Computed values

intermetallic Fe3Co2Be (110) surface in P4/mmm by r2SCAN → WF 4.99 eV
CsCl-type HfOs (211) surface by r2SCAN → WF 3.59 eV
CaMn2Ge2H (001) surface in P4/mmm by r2SCAN → WF 3.02 eV
cobalt nickel palladium arsenide Co2Ni2PdAs in Cmcm, (010) facet by r2SCAN → WF 4.37 eV
lithium lanthanum germanide Li2La2Ge3 in Cmcm, (112) facet by r2SCAN → WF 3.36 eV
Y2Co3Ru in R-3m, (01-12) surface by r2SCAN → WF 3.23 eV
nickel sulfide NiS in Fm-3m, (311) facet by r2SCAN → WF 5.54 eV
intermetallic Fe4Co3Ni (100) surface in P2/m by r2SCAN → WF 4.87 eV